Calculated properties

* MgSe4V2(010) surface (space group #12), 5.1-Å-thick slab: r2SCAN density of states within about 0.2 eV of the Fermi level 0.108 states/eV per atom, spin polarisation near the Fermi level -58.77 %, largest spin moment on one atom 2.102 μB
* strontium uranate (SrUO4) (space group #166), (11-20) slab, 3.9-Å-thick slab: r²SCAN+D3(BJ)-ATM ionization energy 5.11 eV